Simulation summary

Calculations on one Kr atom in amorphous-phase Al2SiO5 with r2SCAN+rVV10 (remark: not checked against measurements; a learned potential made the glass; in some cells counted from a lower form of the glass, or one of the path's saddles is unconfirmed, so the barrier may be too low) yield an energy barrier for diffusion along the easiest path through the glass (highest point minus lowest-energy site, median of 5 supercells) of 3.53 eV and an E_diff incl. ZPE (top of easiest path through the glass vs. lowest site, median of 5 cells) of 3.54 eV.
Calculations on one N2 molecule in amorphous Y2O3 (at one cell's bottleneck, in a ring of 4 Y and 4 O atoms, centred 1.33 Å from the nearest atom of the undisturbed glass, closest contact N to O 2.00 Å) with r2SCAN on r2SCAN+rVV10 geometries (remark: not checked against measurements; a learned potential made the glass; bonds of the glass change; the gas is partly an ion, which semilocal DFT favours; a lower path may be missing; counted from a lower form of the glass) yield a migration energy Em (deepest site to the peak of the lowest-barrier path across the glass) of 3.30 eV.
With PBE0-D3(BJ) on r2SCAN+rVV10 geometries, we obtain for one Ar atom in amorphous-phase LaAlO3 (at one cell's bottleneck, in a ring of 4 Al, 2 La and 6 O atoms, centred 1.13 Å from the nearest atom of the undisturbed glass, closest contact Ar to O 2.59 Å) (remark: not checked against measurements; a learned potential made the glass; bonds of the glass change; counted from a lower form of the glass; a structure isn't fully relaxed) a migration energy Em (deepest site to the peak of the lowest-barrier path across the glass) of 3.04 eV.
Calculations on one He atom in amorphous-phase Hf2Si2O5N2 (at one cell's bottleneck, in a ring of 2 Hf, 2 Si, 2 N and 2 O atoms, centred 1.84 Å from the nearest atom of the undisturbed glass, closest contact He to O 2.06 Å) with PBE0-D3(BJ) on r2SCAN+rVV10 geometries (remark: not checked against measurements; a learned potential made the glass; a structure isn't fully relaxed) yield a migration energy Em (deepest site to the peak of the lowest-barrier path across the glass) of 1.57 eV.
With r2SCAN on r2SCAN+rVV10 geometries, we obtain for one N2 molecule in amorphous-phase La2Si2O7 (remark: not checked against measurements; a learned potential made the glass; in some cells a lower path may be missing, or what the saddle joins is unconfirmed, or the top is approximate, as no saddle converged, or a lower site may be missing, or the barrier is only a lower bound for its path, or one of the path's saddles is unconfirmed, so the barrier may be too low) an energy barrier for diffusion along the easiest path through the glass (highest point minus lowest-energy site, median of 5 supercells) of 1.91 eV.
Calculations on one N2 molecule in amorphous-phase GeSe2 with PBE0-D3(BJ) on r2SCAN+rVV10 geometries (remark: not checked against measurements; a learned potential made the glass; in some cells counted from a lower form of the glass, or the top is approximate, as no saddle converged) yield an energy barrier for diffusion along the easiest path through the glass (highest point minus lowest-energy site, median of 5 supercells) of 0.83 eV.